DFT results

V5Se4 (C2/m, monoclinic), T = 300 K by r2SCAN (remark: metallic, and in good metals electrons carry most of the heat; the lattice part leaves out scattering by electrons, so may be too high) → lattice thermal conductivity 7.6 W/(m·K), κ_L (isotopically pure) 7.8 W/(m·K), lattice thermal conductivity at a crystallite size of 100 nm 4.9 W/(m·K), phonon thermal diffusivity D_ph 3.6 mm²/s, isochoric heat capacity Cv 2.09 MJ/(m³ K), mode-heat-capacity-weighted average anharmonic linewidth as a percentage of frequency 0.65
orthorhombic germanium(IV) sulfide (Fdd2, orthorhombic), T = 600 K by r2SCAN+rVV10 → lattice thermal conductivity (κ_l) along [100] 0.77 W/(m·K), LTC along the b-axis 0.66 W/(m·K), lattice thermal conductivity κ_l in the c direction 0.36 W/(m·K)